Calculated properties

Formula & Space group & Case & Theory & Remark & Dilatation ΔV/V [%] \\
\hline
ordered Mg0.5Zn0.5Se & P-4m2, no. 115 & 2 GPa & r²SCAN & - & -3.139 \\
Sn2Si3C4Ge & R3m, no. 160 & 6 GPa & r²SCAN & - & -3.798 \\
ordered ScAl0.25Ga0.75 & Cm, no. 8 & 5 GPa & r²SCAN & - & -5.810 \\
Mg2AuGaSe4 & I-42m, no. 121 & 6 GPa & HSE & - & -8.534 \\
InGa2Al3P6 & P-4m2, no. 115 & 1.5 GPa & r²SCAN & - & -1.691 \\
AlB2N3 & P3m1 & at 5 GPa & r²SCAN & - & -1.633 \\
Mg2ZnN2 & I4/mmm & at 12 GPa & r²SCAN & - & -8.016 \\
TaRuCo & P63/mmc, no. 194 & 6 GPa & r²SCAN & - & -2.039 \\
PdFeOTe & P4/nmm & at 1.5 GPa & GGA-PBEsol & - & -1.373 \\
BaPbWO6 & P312, no. 149 & 2 GPa & r²SCAN & - & -2.728 \\
In2NP & P3m1, no. 156 & 0.5 GPa & r²SCAN & - & -0.555 \\
WPt5 & P-62m & at 3 GPa & r²SCAN & - & -0.994 \\
tin diselenide & R-3m, no. 166 & 1.5 GPa & r2SCAN+rVV10 & - & -4.827 \\
LaH2Br & R-3m & at 3 GPa & HSE06+D3 & - & -8.129 \\
Al3NAs2 & I-4m2 & at 4 GPa & r²SCAN & - & -3.687 \\
Ag2CdSe4 & I41/a, no. 88 & 2 GPa & r²SCAN & doubtful: the cell's symmetry or starting geometry may have kept it from a lower structure & -3.431 \\